Computed values

compound & symmetry & theory & result \\
\hline
HfW$_2$Mo$_3$N$_6$ & No. 164 & PET-OMAD-S (machine-learned potential) & shear modulus (Hill average) 198.3 GPa; Young's modulus (Hill average) 496.8 GPa; elastic constant C11 521.1 GPa; elastic constant C12 213.2 GPa; elastic constant C13 223.7 GPa; elastic constant C33 669.7 GPa \\
Sn$_3$C$_2$Ge & No. 44 & PET-OMat-S (machine-learned potential) & shear modulus (Hill average) 46.76 GPa; Young's modulus (Hill average) 117.7 GPa; Poisson's ratio (Hill average) 0.259; Vickers hardness (empirical estimate) 7.061 GPa; longitudinal speed of sound in a polycrystal 4.808 km/s; transverse speed of sound in a polycrystal 2.742 km/s \\
HfNiZn$_5$ & No. 123 & MACE-MPA-0 (machine-learned potential) & shear modulus (Hill average) 45.28 GPa; Young's modulus (Hill average) 117.5 GPa; elastic constant C11 153.9 GPa; elastic constant C12 44.19 GPa; elastic constant C13 86.32 GPa; elastic constant C33 135.6 GPa \\
LaCo$_2$Si & No. 166 & PET-OMat-S (machine-learned potential) & shear modulus (Hill average) 32.06 GPa; Young's modulus (Hill average) 84.83 GPa; elastic constant C11 149.7 GPa; elastic constant C12 42.64 GPa; elastic constant C13 50.26 GPa; elastic constant C33 133.6 GPa \\
ZnHgSeTe & No. 160 & Stillinger-Weber (force field) & shear modulus (Hill average) 19.12 GPa; Young's modulus (Hill average) 51.44 GPa; elastic constant C11 77.14 GPa; elastic constant C12 41.48 GPa; elastic constant C13 42.45 GPa; elastic constant C33 94.35 GPa \\
zinc blende SiGe & - & PBEsol & shear modulus (Hill average) 56.32 GPa; Young's modulus (Hill average) 137.4 GPa; energy relative to the Cm structure 10.40 meV/atom; Vickers hardness (empirical estimate) 8.504 GPa; longitudinal speed of sound in a polycrystal 6.341 km/s \\
ScBi2FeO6 & R3 & MACE-MPA-0 (machine-learned potential) & shear modulus (Hill average) 42.54 GPa; Young's modulus (Hill average) 112.6 GPa; elastic constant C11 199.6 GPa; elastic constant C12 107.0 GPa; elastic constant C13 53.99 GPa; elastic constant C33 154.6 GPa \\
Co2Ni3Cu3 & P4mm & SevenNet-0 (machine-learned potential) & shear modulus (Hill average) 49.93 GPa; Young's modulus (Hill average) 137.0 GPa; elastic constant C11 273.2 GPa; elastic constant C12 120.3 GPa; elastic constant C13 155.2 GPa; elastic constant C33 199.0 GPa \\